Computed values

crystal & case & method & remark & ionisation energy from the bulk band edge (mean of both faces) [eV] \\
\hline
substrate-free Hf$_{0.5}$Zr$_{0.5}$O$_2$ film 6 cation layers thick, cut parallel to the (100) plane of the antipolar Pbca crystal & 1 O replaced (2 Cl for each) per 27 Å² surface cell per side, layer-by-layer Hf/Zr ordering, indices of the 10.0 × 5.2 × 5.1 Å bulk cell & r²SCAN+rVV10 & the same calculation in HSE06 missed its lab check; the k-mesh can miss a band edge & 8.99 \\